First-principles data

BiPd5Sc6 in Immm, No. 71 | r²SCAN | imaginary part of the interband dielectric function at 0.5 eV 75 | imaginary part of the interband dielectric function at 0.75 eV 33 | imaginary part of the interband dielectric function at 1 eV 18 | imaginary part of the interband dielectric function at 1.25 eV 13 | imaginary part of the interband dielectric function at 1.5 eV 10 | imaginary part of the interband dielectric function at 2 eV 7.2
Cu5Mg6Pt in Cmmm, No. 65 | r²SCAN | imaginary part of the interband dielectric function at 3 eV 5.4 | imaginary part of the interband dielectric function at 5 eV 4.1
AgPdS4 in P2/c | r²SCAN | imaginary part of the interband dielectric function at 3 eV 6.0 | imaginary part of the interband dielectric function at 5 eV 5.4
Ti6MoRu in I4/mmm | r²SCAN | imaginary part of the interband dielectric function at 3 eV 20 | imaginary part of the interband dielectric function at 5 eV 9.0
AuPd4Sn3Sr2 in P-4m2, No. 115 | r²SCAN | imaginary part of the interband dielectric function at 0.5 eV 70 | imaginary part of the interband dielectric function at 0.75 eV 45 | imaginary part of the interband dielectric function at 1 eV 28 | imaginary part of the interband dielectric function at 1.25 eV 20 | imaginary part of the interband dielectric function at 1.5 eV 14 | imaginary part of the interband dielectric function at 2 eV 8.1
HfTiSb in P4/nmm | r²SCAN | imaginary part of the interband dielectric function at 3 eV 13 | imaginary part of the interband dielectric function at 5 eV 8.8
Ir6Nb7 in R-3m, No. 166 | r²SCAN | imaginary part of the interband dielectric function at 3 eV 23 | imaginary part of the interband dielectric function at 5 eV 13
BMgRh3 in Amm2, No. 38 | r²SCAN | imaginary part of the interband dielectric function at 3 eV 10 | imaginary part of the interband dielectric function at 5 eV 6.4
MgPt in P4/mmm, No. 123 | r²SCAN | imaginary part of the interband dielectric function at 3 eV 9.9 | imaginary part of the interband dielectric function at 5 eV 4.7
Nb5Ga13 in Cmmm | r²SCAN | imaginary part of the interband dielectric function at 3 eV 24 | imaginary part of the interband dielectric function at 5 eV 18
CuAu6Zn8 in R-3 | r²SCAN | imaginary part of the interband dielectric function at 3 eV 8.5 | imaginary part of the interband dielectric function at 5 eV 4.6
EuHgSn in P63mc, No. 186 | r²SCAN | imaginary part of the interband dielectric function at 3 eV 12 | imaginary part of the interband dielectric function at 5 eV 5.5
CaRh6Sn6 in Immm | r²SCAN | imaginary part of the interband dielectric function at 3 eV 14 | imaginary part of the interband dielectric function at 5 eV 10
CdCu2Nd2 in Cmmm, No. 65 | r²SCAN | imaginary part of the interband dielectric function at 3 eV 10 | imaginary part of the interband dielectric function at 5 eV 6.0
C2FeLaMn in I-4m2, No. 119 | r²SCAN | imaginary part of the interband dielectric function at 3 eV 12 | imaginary part of the interband dielectric function at 5 eV 11
AuMg4Rh3 in R-3m, No. 166 | r²SCAN | imaginary part of the interband dielectric function at 0.5 eV 21 | imaginary part of the interband dielectric function at 0.75 eV 21 | imaginary part of the interband dielectric function at 1 eV 25 | imaginary part of the interband dielectric function at 1.25 eV 29 | imaginary part of the interband dielectric function at 1.5 eV 26 | imaginary part of the interband dielectric function at 2 eV 18
Ca2Pt7GaSi3 in I-4m2 | r²SCAN | imaginary part of the interband dielectric function at 3 eV 12 | imaginary part of the interband dielectric function at 5 eV 7.0
Ca2HfN4Nb in P2/m, No. 10 | r²SCAN | imaginary part of the interband dielectric function at 3 eV 7.9 | imaginary part of the interband dielectric function at 5 eV 3.4
Ni9Sn2W in P4/mmm, No. 123 | r²SCAN | imaginary part of the interband dielectric function at 3 eV 15 | imaginary part of the interband dielectric function at 5 eV 8.2
Fe2IrPd in P4/mmm | r²SCAN | imaginary part of the interband dielectric function at 0.5 eV 26 | imaginary part of the interband dielectric function at 0.75 eV 33 | imaginary part of the interband dielectric function at 1 eV 42 | imaginary part of the interband dielectric function at 1.25 eV 52 | imaginary part of the interband dielectric function at 1.5 eV 45 | imaginary part of the interband dielectric function at 2 eV 37
Co2AlGe in P4/mmm | r²SCAN | imaginary part of the interband dielectric function at 0.5 eV 16 | imaginary part of the interband dielectric function at 0.75 eV 12 | imaginary part of the interband dielectric function at 1 eV 9.5 | imaginary part of the interband dielectric function at 1.25 eV 8.6 | imaginary part of the interband dielectric function at 1.5 eV 9.6 | imaginary part of the interband dielectric function at 2 eV 12
Sr2PtZn3Ga4 in P-4m2 | r²SCAN | imaginary part of the interband dielectric function at 3 eV 10 | imaginary part of the interband dielectric function at 5 eV 5.6
Pd2RhTa in P4/mmm, No. 123 | r²SCAN | imaginary part of the interband dielectric function at 0.5 eV 8.9 | imaginary part of the interband dielectric function at 0.75 eV 13 | imaginary part of the interband dielectric function at 1 eV 19 | imaginary part of the interband dielectric function at 1.25 eV 30 | imaginary part of the interband dielectric function at 1.5 eV 37 | imaginary part of the interband dielectric function at 2 eV 43
NiV2 in Fmmm, No. 69 | r²SCAN | imaginary part of the interband dielectric function at 3 eV 25 | imaginary part of the interband dielectric function at 5 eV 9.8